Compound  Symmetry  Method  States at the Fermi level [per eV per atom]
MnPd12Au5  C2/m  r²SCAN  0.93
LaYCuZn  P4mm, #99  r²SCAN  0.74
Mg2Ni2Al3  C2/m  r²SCAN  0.28
ZrTiAl  P6₃/mmc, #194  r²SCAN  0.93
BaAuGe  P213  r²SCAN  0.29
Y₃Cu₉Zn₂  Immm, #71  r²SCAN  0.52
IrSnP  P2₁/c, #14  r²SCAN  0.29
Ca₃Zn₂Sb₄  C2/m, #12  r2SCAN+rVV10  0.16